Simulation summary

## LiTaSe2 (R3m)
HSE06 results
computed direct band gap: 1.94 eV

## ordered BeSe0.2S0.8 (I-4m2)
r²SCAN results
optical dielectric constant calculated with r2SCAN: 5.07